Computed values

## Ga4InSb5 (R3m, no. 160), uniaxially strained by -0.5% along [0001]
DFT-LDA results
volume: 28.9 Å³ per atom

## HgCd3S2Se2 (Pmm2, no. 25), -1.5% isotropic strain within the (100) plane
Stillinger-Weber (force field) results
volume: 25.8 Å³ per atom

## GaHgO2 (Cmmm, no. 65)
GGA-PBE results
volume: 18.2 Å³ per atom

## TaPbO3 (Pm-3m, no. 221), at p = 20 GPa
SCAN results
volume: 12.2 Å³ per atom